{"formula": "CuGaHgTe₄Zn", "sg": "I4̄", "case": "temperature: 300", "xc": "Boltzmann equation in r2SCAN", "mean κ_lat at T = 300 K obtained by solving the phonon Boltzmann equation with r2SCAN force constants [W m⁻¹ K⁻¹]": 2.48, "lowest principal lattice thermal conductivity at 300 K from the phonon Boltzmann equation with r2SCAN force constants [W m⁻¹ K⁻¹]": 2.19, "ratio of maximum to minimum directional lattice thermal conductivity at 300 K from the Boltzmann transport equation with the r2SCAN functional": 1.20, "mean ratio of phonon line width to phonon frequency at 300 K (DFT-BTE, r2SCAN) [%]": 2.13, "off-diagonal fraction κ_OD/κ_L at 300 K (BTE, r2SCAN) [%]": 3.10}